Relaxed structures from a DFT study of a Si dangling bond (backed by two Si and one O) near the interface of Al2O3 on Si(001)

They can include metastable forms and reference structures, such as a clean host or a free molecule. Learned potentials proposed many of the starting structures, and made any amorphous part.

A reaction's end (Al54H4O93Si104, charge -1, net moment 1 μB), relaxed in r2SCAN:
255
Lattice="10.8885 0 0 0 10.8885 0 0.0498 0.3116 31.9149" pbc="T T T"
O 1.443 4.24 0.041
O 4.03 7.092 0.112
Si 0.232 5.296 0.536
Si 5.102 5.92 0.543
Si 5.999 10.43 0.502
Si 8.365 2.581 0.557
Si 10.693 0.442 0.692
Si 2.555 3.189 0.71
Si 3.039 8.253 0.726
Si 7.73 8.762 0.652
Si 6.862 1.338 1.849
Si 1.378 6.962 1.818
Si 9.558 4.168 1.885
Si 6.797 6.973 1.854
Si 9.489 9.698 1.893
Si 1.424 1.552 1.973
Si 4.1 4.342 1.994
Si 4.307 9.68 2.011
Si 2.837 0.157 3.246
Si 5.511 2.839 3.163
Si 8.199 5.592 3.176
Si 0.03 8.315 3.185
Si 10.887 2.859 3.335
Si 2.703 5.662 3.324
Si 8.202 0.139 3.36
Si 5.536 8.271 3.387
Si 4.152 1.539 4.613
Si 6.851 4.216 4.558
Si 9.554 6.96 4.576
Si 1.413 9.675 4.565
Si 9.559 1.504 4.699
Si 1.377 4.251 4.658
Si 4.1 6.961 4.689
Si 6.877 9.645 4.721
Si 0.068 0.128 5.974
Si 5.486 0.161 6.001
Si 2.766 2.877 5.976
Si 8.187 2.892 5.992
Si 0.016 5.617 5.985
Si 5.486 5.561 5.958
Si 2.743 8.339 5.994
Si 8.244 8.286 6.025
Si 1.41 1.501 7.343
Si 4.125 4.229 7.337
Si 6.844 6.921 7.342
Si 6.845 1.522 7.369
Si 9.554 4.248 7.353
Si 1.393 6.969 7.356
Si 4.109 9.686 7.356
Si 9.606 9.671 7.355
Si 2.751 0.143 8.714
Si 8.234 0.15 8.696
Si 0.032 2.864 8.688
Si 5.472 2.885 8.703
Si 2.769 5.593 8.689
Si 8.205 5.595 8.718
Si 0.054 8.328 8.72
Si 5.482 8.3 8.684
Si 4.116 1.51 10.043
Si 1.392 4.231 10.042
Si 6.869 9.657 10.036
Si 9.572 1.512 10.094
Si 6.845 4.232 10.069
Si 4.135 6.938 10.071
Si 9.563 6.985 10.06
Si 1.397 9.677 10.103
Si 5.521 0.165 11.348
Si 2.737 2.846 11.38
Si 8.173 2.866 11.434
Si 0.03 5.614 11.379
Si 5.534 5.611 11.441
Si 2.764 8.289 11.418
Si 8.211 8.32 11.437
Si 0.033 0.146 11.472
Si 4.152 4.175 12.687
Si 9.508 4.305 12.732
Si 4.19 9.678 12.672
Si 1.401 1.526 12.814
Si 6.832 1.474 12.809
Si 1.387 6.926 12.781
Si 9.524 9.683 12.847
Si 6.894 6.976 12.856
Si 10.839 2.953 14.048
Si 2.827 5.517 14.005
Si 2.856 10.988 14.041
Si 5.43 2.822 14.13
Si 10.889 8.275 14.146
Si 5.527 8.418 14.105
Si 8.154 0.166 14.254
Si 8.249 5.611 14.257
Si 4.182 6.936 15.259
Si 1.445 4.188 15.358
Si 1.453 9.662 15.355
Si 9.519 1.649 15.514
Si 6.865 4.091 15.473
Si 4.097 1.455 15.556
Si 9.622 6.964 15.69
Si 6.782 9.706 15.689
Si 0.48 0.589 16.401
Si 2.159 2.277 16.552
Si 2.694 8.122 16.582
H 5.956 4.683 16.699
Si 0.535 5.809 16.75
Si 7.977 2.691 17.032
Si 8.023 8.171 16.999
Si 5.598 0.418 17.081
Si 5.444 6.18 17.129
O 1.595 7.013 17.17
O 6.9 6.981 17.219
O 6.976 1.363 17.518
H 0.158 0.313 17.834
O 3.612 8.714 17.774
O 2.198 2.356 18.224
O 0.439 5.043 18.204
O 8.541 8.802 18.394
O 8.254 3.354 18.46
O 5.2 0.361 18.731
Al 1.083 3.624 19.229
Al 1.617 0.851 19.261
O 1.521 10.023 19.286
Al 7.024 0.886 19.401
Al 3.734 8.279 19.44
O 8.788 0.624 19.607
O 2.525 4.669 19.577
O 5.459 7.651 19.594
O 0.353 2.055 19.682
Al 1.175 6.049 19.731
O 7.916 5.631 19.845
O 5.467 4.648 19.86
Al 8.659 9.658 19.937
Al 6.244 6.156 19.995
O 2.261 7.475 20.003
Al 7.588 3.789 20.128
O 10.699 7.206 20.088
O 6.579 2.279 20.328
O 6.917 10.181 20.344
Al 4.444 0.205 20.413
Al 0.869 8.779 20.352
O 2.898 1.05 20.497
Al 9.835 1.622 20.624
Al 3.921 4.413 20.563
O 0.312 4.674 20.576
Al 9.117 6.646 20.683
O 4.288 9.398 20.706
O 10.185 9.632 20.808
Al 6.04 8.715 20.982
O 9.063 3.152 21.148
O 8.088 8.122 21.089
O 4.138 3.031 21.635
O 6.106 6.622 21.764
O 5.217 0.728 21.938
O 10.61 0.94 22.046
O 3.415 5.492 21.99
Al 2.827 1.889 22.056
Al 5.853 2.496 22.069
O 6.93 4.055 22.061
Al 10.427 4.45 22.124
O 1.389 9.21 22.113
O 9.083 5.706 22.217
O 1.539 3.097 22.385
Al 10.658 10.042 22.516
Al 4.657 6.467 22.738
O 6.223 9.136 22.75
O 7.372 1.668 22.912
Al 8.223 8.446 22.89
Al 6.673 10.93 22.909
Al 8.328 3.122 22.962
Al 2.179 4.639 22.96
O 0.724 5.601 23.052
Al 7.227 5.579 23.086
O 10.009 8.305 23.183
O 2.187 0.876 23.331
O 3.989 7.962 23.264
O 8.359 10.218 23.259
O 10.075 3.183 23.43
Al 2.436 8.767 23.41
Al 0.441 1.829 23.494
Al 10.915 6.989 23.945
O 5.299 2.732 23.975
O 5.492 5.575 23.978
O 7.662 7.15 23.955
O 10.767 10.814 24.247
O 7.961 4.354 24.304
Al 4.99 9.175 24.28
O 2.999 4.135 24.419
O 5.738 10.827 24.508
O 1.475 7.836 24.574
Al 4.758 4.211 24.702
O 3.205 9.747 24.74
Al 9.149 10.484 24.84
Al 2.142 0.446 25.087
Al 5.078 1.423 25.095
O 1.045 2.069 25.283
O 10.258 6.16 25.357
Al 8.879 5.062 25.59
Al 7.409 7.678 25.643
O 5.721 8.287 25.65
O 3.447 1.576 25.702
O 8.562 9.047 25.704
Al 2.321 3.169 25.847
O 8.565 0.611 26.188
Al 2.018 8.449 26.192
O 7.727 6.097 26.445
O 1.439 10.229 26.442
O 4.498 4.346 26.483
O 1.856 4.92 26.539
O 5.881 2.018 26.569
O 9.879 4.223 26.811
O 3.481 7.439 26.761
Al 0.29 5.75 26.912
Al 3.395 5.705 27.061
Al 7.364 1.375 27.18
O 0.813 7.527 27.178
Al 5.195 8.112 27.421
Al 8.234 9.755 27.366
O 2.737 2.899 27.737
Al 4.731 2.869 27.68
O 7.259 8.29 27.685
Al 0.416 10.862 27.754
Al 9.682 2.981 27.998
O 9.942 9.724 27.96
O 7.969 2.654 28.178
Al 7.624 6.59 28.172
O 7.059 10.891 28.218
O 10.621 1.52 28.341
O 5.663 6.544 28.267
O 4.691 9.431 28.376
O 9.45 6.884 28.522
Al 10.653 8.134 28.479
O 0.527 5.229 28.679
O 4.434 1.358 28.776
O 3.323 5.282 28.846
Al 1.914 4.196 28.887
O 1.806 10.942 28.939
Al 2.705 1.546 28.952
O 5.608 3.782 28.956
Al 5.459 10.757 29.126
O 7.969 5.228 29.296
Al 5.008 5.404 29.424
Al 7.29 3.641 29.535
Al 9.823 5.412 29.622
O 9.914 3.52 29.684
O 1.648 2.694 29.898
O 0.574 8.587 29.881
Al 10.851 2.078 30.196
Al 1.407 9.945 30.387
O 5.706 10.918 30.843
O 0.398 0.431 31.038
O 5.527 5.558 31.041
O 7.541 3.16 31.154
O 10.301 6.019 31.168
H 8.193 8.695 31.179
H 3.418 2.875 31.543
O 2.63 9.613 31.504
O 9.787 1.989 31.884

A reaction's end (Al54H4O93Si104, charge -1, net moment 1 μB), relaxed in r2SCAN:
255
Lattice="10.8885 0 0 0 10.8885 0 0.0498 0.3116 31.9149" pbc="T T T"
O 1.446 4.241 0.04
O 4.033 7.092 0.111
Si 0.235 5.296 0.535
Si 5.104 5.92 0.542
Si 6.002 10.43 0.502
Si 8.367 2.58 0.558
Si 10.696 0.441 0.693
Si 2.559 3.19 0.71
Si 3.042 8.253 0.725
Si 7.733 8.764 0.652
Si 1.381 6.962 1.819
Si 6.865 1.338 1.851
Si 9.562 4.168 1.884
Si 6.801 6.974 1.852
Si 9.493 9.699 1.895
Si 1.427 1.552 1.972
Si 4.103 4.343 1.994
Si 4.31 9.68 2.01
Si 2.841 0.157 3.246
Si 5.514 2.84 3.164
Si 8.203 5.592 3.175
Si 0.034 8.315 3.186
Si 10.891 2.859 3.335
Si 2.707 5.662 3.324
Si 8.206 0.139 3.361
Si 5.54 8.271 3.386
Si 4.155 1.539 4.614
Si 6.855 4.218 4.559
Si 9.557 6.96 4.576
Si 1.417 9.676 4.566
Si 9.563 1.504 4.7
Si 1.381 4.251 4.658
Si 4.104 6.961 4.69
Si 6.88 9.645 4.722
Si 0.072 0.129 5.975
Si 5.489 0.162 6.001
Si 2.77 2.877 5.976
Si 8.191 2.893 5.993
Si 0.019 5.617 5.985
Si 5.491 5.563 5.96
Si 2.747 8.34 5.995
Si 8.246 8.284 6.025
Si 1.414 1.502 7.345
Si 4.132 4.228 7.336
Si 6.847 6.923 7.348
Si 6.849 1.522 7.368
Si 9.559 4.249 7.354
Si 1.397 6.969 7.355
Si 4.112 9.687 7.358
Si 9.609 9.67 7.353
Si 2.755 0.145 8.717
Si 8.238 0.148 8.694
Si 0.036 2.864 8.691
Si 5.476 2.884 8.704
Si 2.777 5.594 8.685
Si 8.208 5.593 8.721
Si 0.057 8.328 8.719
Si 5.485 8.306 8.69
Si 4.121 1.512 10.047
Si 1.405 4.232 10.038
Si 6.871 9.666 10.043
Si 9.575 1.507 10.093
Si 6.849 4.229 10.073
Si 4.136 6.94 10.072
Si 9.566 6.986 10.06
Si 1.397 9.679 10.102
Si 5.527 0.177 11.361
Si 2.743 2.847 11.386
Si 8.177 2.855 11.437
Si 0.047 5.617 11.367
Si 5.538 5.613 11.439
Si 2.762 8.291 11.418
Si 8.211 8.321 11.438
Si 0.033 0.145 11.476
Si 4.162 4.177 12.691
Si 9.539 4.294 12.704
Si 4.187 9.683 12.668
Si 1.406 1.522 12.816
Si 6.833 1.482 12.837
Si 1.381 6.934 12.784
Si 6.906 6.965 12.856
Si 9.521 9.684 12.853
Si 10.842 2.945 14.046
Si 2.821 5.519 13.997
Si 2.859 10.988 14.047
Si 5.529 8.419 14.093
Si 5.45 2.858 14.157
Si 8.274 5.572 14.22
Si 10.878 8.275 14.16
Si 8.151 0.151 14.275
Si 4.15 6.969 15.254
Si 1.443 4.192 15.356
Si 1.444 9.669 15.361
Si 4.1 1.469 15.55
Si 9.5 1.664 15.52
Si 6.829 4.193 15.527
Si 9.597 6.942 15.684
Si 6.765 9.678 15.712
Si 0.47 0.607 16.398
Si 2.159 2.284 16.549
Si 5.688 5.901 16.634
Si 2.674 8.133 16.608
Si 0.521 5.807 16.747
Si 7.953 2.729 17.032
Si 7.966 8.094 17.025
Si 5.591 0.427 17.079
O 1.577 7.014 17.179
O 6.845 6.898 17.31
O 6.963 1.383 17.511
H 0.164 0.323 17.834
H 4.89 5.357 17.751
O 3.592 8.723 17.791
O 2.196 2.36 18.222
O 0.429 5.04 18.201
O 8.506 8.747 18.403
O 8.278 3.345 18.472
O 5.196 0.372 18.729
Al 1.077 3.625 19.225
Al 1.613 0.853 19.256
O 1.508 10.027 19.288
Al 7.02 0.89 19.393
Al 3.73 8.276 19.447
O 8.783 0.612 19.599
O 2.519 4.675 19.573
O 5.432 7.624 19.598
O 0.35 2.056 19.68
Al 1.17 6.05 19.726
O 5.444 4.692 19.825
O 7.931 5.619 19.854
Al 8.648 9.641 19.928
Al 6.268 6.166 20.009
O 2.255 7.474 20.007
Al 7.621 3.781 20.131
O 10.698 7.207 20.087
O 6.582 2.291 20.319
O 6.909 10.174 20.33
Al 4.439 0.209 20.406
Al 0.863 8.779 20.351
O 2.894 1.053 20.494
Al 9.835 1.608 20.617
Al 3.918 4.426 20.558
O 0.305 4.677 20.573
Al 9.126 6.641 20.692
O 4.284 9.403 20.704
O 10.173 9.627 20.805
Al 6.026 8.715 20.97
O 8.083 8.112 21.087
O 9.072 3.141 21.155
O 4.14 3.037 21.622
O 6.116 6.616 21.774
O 5.22 0.733 21.927
O 10.611 0.935 22.041
Al 2.824 1.898 22.049
O 3.417 5.494 21.991
Al 5.854 2.499 22.06
O 6.933 4.056 22.054
Al 10.438 4.441 22.129
O 1.383 9.21 22.112
O 9.091 5.699 22.226
O 1.535 3.104 22.378
Al 10.65 10.037 22.512
Al 4.661 6.465 22.739
O 6.219 9.135 22.741
O 7.371 1.668 22.906
Al 8.214 8.445 22.886
Al 6.67 10.93 22.903
Al 8.331 3.119 22.963
Al 2.182 4.641 22.961
O 0.727 5.601 23.053
Al 7.229 5.577 23.088
O 10.002 8.303 23.179
O 2.187 0.885 23.328
O 3.988 7.96 23.261
O 8.355 10.216 23.256
O 10.076 3.177 23.436
Al 2.433 8.765 23.407
Al 0.439 1.82 23.495
Al 10.911 6.987 23.942
O 5.298 2.731 23.968
O 5.493 5.573 23.98
O 7.661 7.149 23.956
O 10.762 10.814 24.244
O 7.959 4.35 24.304
Al 4.988 9.175 24.275
O 3 4.131 24.418
O 5.737 10.827 24.5
O 1.471 7.837 24.572
Al 4.758 4.208 24.702
O 3.205 9.75 24.73
Al 9.145 10.484 24.837
Al 2.147 0.446 25.084
Al 5.081 1.423 25.09
O 1.047 2.063 25.285
O 10.257 6.157 25.355
Al 8.877 5.06 25.59
Al 7.408 7.678 25.645
O 5.718 8.288 25.646
O 3.451 1.575 25.7
O 8.562 9.046 25.703
Al 2.322 3.166 25.848
O 8.563 0.611 26.185
Al 2.012 8.445 26.191
O 7.726 6.096 26.444
O 1.441 10.226 26.438
O 4.498 4.344 26.482
O 1.856 4.919 26.537
O 5.882 2.018 26.565
O 9.878 4.221 26.81
O 3.479 7.438 26.759
Al 0.29 5.747 26.91
Al 3.395 5.704 27.061
Al 7.363 1.374 27.18
O 0.809 7.524 27.177
Al 5.194 8.111 27.418
Al 8.234 9.754 27.365
O 2.737 2.898 27.736
Al 4.732 2.867 27.679
O 7.257 8.289 27.681
Al 0.417 10.861 27.751
Al 9.682 2.98 27.999
O 9.943 9.724 27.958
O 7.969 2.653 28.179
Al 7.623 6.588 28.172
O 7.059 10.89 28.217
O 10.621 1.519 28.339
O 5.662 6.543 28.265
O 4.691 9.431 28.375
O 9.447 6.886 28.525
Al 10.652 8.133 28.479
O 0.525 5.228 28.677
O 4.436 1.357 28.775
O 3.323 5.281 28.845
Al 1.913 4.195 28.887
O 1.806 10.941 28.938
Al 2.706 1.545 28.952
O 5.608 3.781 28.955
Al 5.46 10.755 29.127
O 7.968 5.226 29.295
Al 5.007 5.404 29.423
Al 7.289 3.64 29.537
Al 9.823 5.412 29.622
O 9.915 3.519 29.684
O 1.648 2.692 29.897
O 0.576 8.586 29.878
Al 10.852 2.077 30.196
Al 1.408 9.944 30.385
O 5.708 10.918 30.843
O 0.399 0.43 31.038
O 5.528 5.558 31.039
O 7.543 3.16 31.155
O 10.304 6.019 31.167
H 8.2 8.7 31.179
H 3.421 2.878 31.541
O 2.632 9.612 31.502
O 9.789 1.988 31.883

A reaction's end (Al54H4O93Si104, charge -1, net moment 1 μB), relaxed in r2SCAN:
255
Lattice="10.8885 0 0 0 10.8885 0 0.0498 0.3116 31.9149" pbc="T T T"
O 1.45 4.242 0.043
O 4.041 7.095 0.111
Si 0.238 5.297 0.535
Si 5.111 5.921 0.541
Si 6.007 10.43 0.505
Si 8.372 2.583 0.559
Si 10.702 0.445 0.692
Si 2.564 3.191 0.708
Si 3.048 8.254 0.724
Si 7.741 8.766 0.653
Si 1.388 6.962 1.817
Si 6.873 1.339 1.851
Si 9.568 4.168 1.886
Si 6.809 6.975 1.852
Si 9.501 9.702 1.894
Si 1.435 1.554 1.973
Si 4.111 4.343 1.992
Si 4.316 9.679 2.012
Si 2.85 0.16 3.246
Si 5.523 2.842 3.162
Si 8.212 5.595 3.176
Si 0.044 8.318 3.183
Si 0.012 2.861 3.337
Si 2.715 5.664 3.322
Si 8.216 0.142 3.36
Si 5.549 8.271 3.388
Si 4.166 1.542 4.613
Si 6.866 4.219 4.558
Si 9.569 6.963 4.574
Si 1.427 9.677 4.565
Si 9.574 1.506 4.701
Si 1.392 4.253 4.658
Si 4.113 6.959 4.691
Si 6.892 9.647 4.721
Si 0.084 0.131 5.975
Si 5.501 0.165 6
Si 2.783 2.88 5.975
Si 8.202 2.896 5.994
Si 0.032 5.622 5.984
Si 5.503 5.561 5.961
Si 2.759 8.342 5.994
Si 8.263 8.29 6.022
Si 1.428 1.504 7.342
Si 4.147 4.223 7.34
Si 6.863 6.928 7.339
Si 6.862 1.524 7.37
Si 9.572 4.254 7.351
Si 1.411 6.971 7.356
Si 4.126 9.689 7.355
Si 9.624 9.673 7.356
Si 2.771 0.148 8.713
Si 8.252 0.153 8.696
Si 0.051 2.868 8.684
Si 5.49 2.878 8.714
Si 2.795 5.596 8.683
Si 8.22 5.601 8.713
Si 0.074 8.331 8.723
Si 5.506 8.311 8.682
Si 1.425 4.231 10.031
Si 6.885 9.67 10.043
Si 4.136 1.498 10.061
Si 9.59 1.518 10.089
Si 6.864 4.239 10.067
Si 4.164 6.943 10.061
Si 9.576 6.991 10.057
Si 1.42 9.684 10.102
Si 5.543 0.161 11.385
Si 2.759 2.849 11.385
Si 8.195 2.876 11.428
Si 0.06 5.615 11.351
Si 5.555 5.617 11.441
Si 2.803 8.298 11.405
Si 8.222 8.327 11.438
Si 0.052 0.156 11.465
Si 4.184 4.173 12.69
Si 9.557 4.306 12.706
Si 1.414 6.939 12.739
Si 4.224 9.645 12.714
Si 1.425 1.524 12.815
Si 6.842 1.516 12.824
Si 9.535 9.702 12.834
Si 6.934 6.954 12.862
Si 10.854 2.948 14.044
Si 2.805 5.495 13.975
Si 2.889 10.994 14.049
Si 0.04 8.293 14.096
Si 8.17 0.196 14.239
Si 5.471 2.882 14.178
Si 8.307 5.585 14.231
Si 5.591 8.383 14.162
Si 4.038 7.012 15.221
Si 1.427 9.708 15.335
Si 1.442 4.192 15.365
Si 9.501 1.686 15.521
Si 6.846 4.229 15.542
Si 4.109 1.483 15.556
Si 9.678 6.991 15.624
Si 6.819 9.752 15.699
Si 0.456 0.623 16.395
Si 2.161 2.284 16.557
H 4.606 6.302 16.563
Si 2.612 8.188 16.61
Si 0.527 5.82 16.746
Si 8.153 8.257 16.947
Si 7.951 2.738 17.037
Si 5.594 0.441 17.088
O 7.043 7.06 17.069
Si 6.053 5.764 17.189
O 1.571 7.031 17.193
O 6.962 1.392 17.524
H 0.16 0.308 17.826
O 3.569 8.751 17.77
O 2.185 2.352 18.228
O 0.415 5.046 18.195
O 8.631 8.83 18.375
O 8.257 3.355 18.483
O 5.187 0.364 18.731
Al 1.051 3.622 19.225
Al 1.605 0.844 19.265
O 1.492 10.018 19.282
Al 7.011 0.875 19.409
Al 3.72 8.28 19.425
O 5.429 7.644 19.519
O 8.773 0.622 19.623
O 2.492 4.663 19.579
O 0.339 2.047 19.685
Al 1.15 6.045 19.738
O 7.877 5.617 19.843
O 5.399 4.599 19.927
Al 6.172 6.112 19.872
Al 8.656 9.655 19.938
O 2.243 7.47 19.992
O 10.677 7.197 20.096
Al 7.583 3.776 20.155
O 6.572 2.268 20.338
O 6.901 10.145 20.313
Al 0.85 8.772 20.354
Al 4.437 11.066 20.419
O 2.886 1.028 20.502
Al 9.825 1.613 20.635
Al 3.858 4.386 20.602
O 0.279 4.667 20.572
Al 9.087 6.631 20.675
O 4.281 9.37 20.708
O 10.174 9.63 20.819
Al 6.039 8.647 20.964
O 8.083 8.115 21.078
O 9.058 3.144 21.168
O 4.099 3.008 21.672
O 6.06 6.652 21.692
O 5.214 0.713 21.933
O 3.366 5.484 22.003
O 10.603 0.934 22.053
Al 2.787 1.87 22.06
Al 5.832 2.486 22.072
O 6.919 4.044 22.063
Al 10.402 4.43 22.125
O 1.377 9.201 22.115
O 9.056 5.692 22.21
O 1.507 3.088 22.394
Al 10.646 10.034 22.522
Al 4.637 6.465 22.698
O 6.22 9.123 22.739
O 7.355 1.657 22.919
Al 8.207 8.443 22.879
Al 6.66 10.916 22.903
Al 8.307 3.11 22.982
Al 2.146 4.627 22.983
O 0.691 5.587 23.058
Al 7.216 5.574 23.068
O 9.993 8.3 23.188
O 2.164 0.861 23.34
O 3.978 7.953 23.261
O 8.349 10.213 23.254
Al 2.426 8.757 23.41
Al 0.415 1.812 23.516
O 10.052 3.17 23.453
O 5.478 5.569 23.933
Al 10.9 6.984 23.947
O 7.643 7.143 23.94
O 5.296 2.729 23.98
O 7.94 4.355 24.308
Al 4.984 9.16 24.271
O 10.746 10.813 24.254
O 2.987 4.126 24.43
O 5.725 10.815 24.502
O 1.465 7.824 24.573
Al 4.752 4.214 24.691
O 3.195 9.733 24.743
Al 9.129 10.477 24.839
Al 2.141 0.434 25.094
Al 5.077 1.416 25.093
O 1.038 2.057 25.298
O 10.247 6.157 25.361
Al 8.868 5.056 25.591
Al 7.398 7.669 25.632
O 5.713 8.279 25.647
O 3.445 1.565 25.699
O 8.549 9.038 25.702
Al 2.32 3.154 25.853
O 8.551 0.602 26.189
Al 2.014 8.443 26.188
O 7.72 6.097 26.444
O 1.433 10.221 26.443
O 4.505 4.35 26.476
O 5.876 2.011 26.57
O 1.852 4.91 26.557
O 9.871 4.219 26.812
O 3.477 7.436 26.761
Al 0.283 5.748 26.913
Al 3.398 5.703 27.061
Al 7.357 1.37 27.186
O 0.807 7.523 27.176
Al 5.194 8.111 27.422
Al 8.226 9.75 27.365
O 2.747 2.893 27.732
Al 4.734 2.869 27.68
O 7.248 8.29 27.69
Al 0.411 10.86 27.753
Al 9.676 2.979 28.001
O 9.936 9.723 27.956
O 7.964 2.651 28.182
Al 7.619 6.59 28.171
O 7.056 10.887 28.225
O 10.615 1.518 28.341
O 5.658 6.541 28.266
O 4.686 9.43 28.378
O 9.443 6.888 28.526
Al 10.649 8.134 28.477
O 0.518 5.231 28.68
O 4.437 1.357 28.782
O 3.323 5.279 28.844
Al 1.91 4.198 28.866
O 1.805 10.945 28.936
Al 2.708 1.546 28.953
O 5.607 3.781 28.958
Al 5.457 10.753 29.13
O 7.966 5.228 29.295
Al 5.005 5.403 29.424
Al 7.289 3.641 29.539
Al 9.819 5.414 29.624
O 9.91 3.519 29.686
O 1.647 2.699 29.887
O 0.573 8.591 29.876
Al 10.853 2.08 30.194
Al 1.411 9.946 30.384
O 5.709 10.915 30.847
O 0.406 0.435 31.039
O 5.531 5.558 31.039
O 7.544 3.164 31.159
O 10.303 6.019 31.17
H 8.208 8.704 31.18
H 3.422 2.877 31.536
O 2.634 9.612 31.501
O 9.794 1.991 31.885
